PrCoGe3 (space group I4mm) | DFT (r2SCAN) | energy of formation -0.52 eV/atom
Y2Si3 (space group Cmcm) | DFT (r2SCAN) | energy of formation -0.72 eV/atom
La2ON (space group P-3m1) | DFT (r2SCAN) | energy of formation -2.29 eV/atom
BaNiAgP (space group P4/nmm) | DFT (r2SCAN) | energy of formation -0.64 eV/atom